MACE-MPA-0 (machine-learned potential) run on Cu5Pt3Ni2 in P2/m finished: E_form = -0.1 eV per atom
GGA-PBE run on ScTaO4 in Cmmm (remark: doubtful) finished: electron band mass = 0.87 m₀
rigid-ion Morse (force field) run on GeSi2O6 in C222, -1.6% biaxial strain in the (010) plane finished: ΔE vs. the undeformed cell = 4.405 meV per atom, mean in-plane normal stress in the tension-positive convention = -2.980 GPa
GGA-PBE run on cubic AuLi in Pm3̄m, cubic, with the lattice vectors of AuMg finished: average nearest-neighbor distance ⟨dNN⟩ = 2.860 Å, ⟨dNN⟩ (Li site, 8-fold coordination) = 2.860 Å